Computed values

[r2SCAN] orthorhombic C3 Ge3 Si2 (Fmm2), V_Si⁰, 64-atom cell, chemical potentials of the pure elements: formation energy E_f = 2.93 eV
[SevenNet-l3i5 (machine-learned potential)] orthorhombic Cd1 Pb2 Te3 (Immm), Te_Pb⁰, 30-atom cell, chemical potentials of the pure elements: formation energy E_f = 1.20 eV
[r²SCAN+D4] monoclinic Ga8 S4 Se3 Te1 (Pm), Ga_Se⁰ (site 2 of 3), 32-atom cell, chemical potentials of the pure elements: formation energy E_f = 3.29 eV
[HSE06] orthorhombic Al1 Nb8 (Fmmm), Nb_Al⁰, in the aluminum-rich limit, using a cell of 36 atoms (remark: doubtful: it includes the strain energy of another functional's geometry): formation energy E_f = 0.62 eV
[HSE06] tetragonal Au3 In1 Zr4 (P4/mmm), Zr_In⁰, 32-atom cell, chemical potentials of the pure elements (remark: doubtful: it includes the strain energy of another functional's geometry): formation energy E_f = 1.07 eV
[LDA] trigonal Ag1 Au1 In3 Pt1 Y3 (P3), Y_i⁰, 27-atom cell, chemical potentials of the pure elements (remark: doubtful: it includes the strain energy of another functional's geometry): formation energy E_f = 2.36 eV
[r2SCAN] tetragonal Pt5 Rh3 (I4/mmm), V_Rh⁰ (next to 10 Pt and 2 Rh), in the rhodium-rich limit, using a cell of 32 atoms: formation energy E_f = 0.81 eV
[r2SCAN] Mg14GaSn (P-6m2), neutral Mg interstitial, 32-atom cell, from the pure elements (remark: doubtful: a label or description may not fit the structure that was computed): formation energy E_f = 1.40 eV
[AM05] Cu3VS2Te2 (Cmm2), neutral V-on-Te antisite, 32-atom cell, from the pure elements (remark: doubtful: it includes the strain energy of another functional's geometry): formation energy E_f = 4.87 eV
[SevenNet-0 (machine-learned potential)] trigonal Bi1 In2 Ni1 Pd1 (P3m1), Ni_i⁰, 30-atom cell, chemical potentials of the pure elements: formation energy E_f = 0.42 eV
[PBEsol] tetragonal Nb2 O6 V1 (P42/mnm), Vac_O⁰ (site 1 of 2), 36-atom cell, chemical potentials of the pure elements (remark: not the ground state): formation energy E_f = 5.90 eV
[HSE06+D3(BJ)] monoclinic H1 Li3 O4 Te1 (P21/m), V_Te⁰, 36-atom cell, chemical potentials of the pure elements (remark: doubtful: it includes the strain energy of another functional's geometry): formation energy E_f = 7.74 eV
[MACE-MPA-0 (machine-learned potential)] monoclinic ordered In0.4Ga0.6As (Cm), Ga_i⁰, 30-atom cell, chemical potentials of the pure elements: formation energy E_f = 1.80 eV
[MACE-MPA-0+D3(BJ) (machine-learned potential)] monoclinic Cd5 S1 Se1 Te3 (Cm), S_Te⁰ (site 1 of 3), 30-atom cell, chemical potentials of the pure elements: formation energy E_f = -0.67 eV
[WC] cubic ordered Mg0.25Zn0.75Se (P-43m), V_Se⁰, 32-atom cell, chemical potentials of the pure elements (remark: doubtful: it includes the strain energy of another functional's geometry): formation energy E_f = 3.63 eV
[SCAN+rVV10] orthorhombic F7 I1 Pb4 (Cmcm), V_Pb⁰ (4-fold site), 24-atom cell, chemical potentials of the pure elements (remark: doubtful: it includes the strain energy of another functional's geometry): formation energy E_f = 5.63 eV
[optB86b-vdW] Mo2S3Te (C2/m), neutral Mo vacancy (next to 4 S and 2 Te), 24-atom cell, from the pure elements (remark: doubtful: it includes the strain energy of another functional's geometry): formation energy E_f = 4.71 eV
[r2SCAN] monoclinic Co3 Ni1 Si8 (C2/m), Co_Si⁰ (site 4 of 4), 36-atom cell, chemical potentials of the pure elements (remark: doubtful: it includes the strain energy of another functional's geometry): formation energy E_f = 1.20 eV
[optB88-vdW] rhombohedral C5 Ta2 Ti2 W1 (R3m), C_i⁰, 40-atom cell, chemical potentials of the pure elements (remark: doubtful: it includes the strain energy of another functional's geometry): formation energy E_f = 5.50 eV
[r2SCAN] Ga4PAs2Sb (Amm2), neutral Ga vacancy (next to 2 As, 1 P and 1 Sb), 32-atom cell, from the pure elements: formation energy E_f = 2.77 eV
[r2SCAN] monoclinic Cu4 Si4 Yb3 (C2/m), V_Yb⁰ (12-fold site), 33-atom cell, chemical potentials of the pure elements: formation energy E_f = 3.77 eV
[rMS-RPBEl] tetragonal Ga3 Rh1 Sr1 (I4mm), V_Ga⁰ (5-fold site), 25-atom cell, chemical potentials of the pure elements (remark: doubtful: it includes the strain energy of another functional's geometry): formation energy E_f = 1.53 eV
[PBEsol] cubic In1 Nb15 (Pm-3m), V_Nb⁰ (site 2 of 4), in the niobium-rich limit, using a cell of 32 atoms: formation energy E_f = 2.66 eV
[HSE06] MgTa2S4 (Imm2), neutral S-on-Mg antisite, 35-atom cell, from the pure elements (remark: doubtful: it includes the strain energy of another functional's geometry): formation energy E_f = 2.34 eV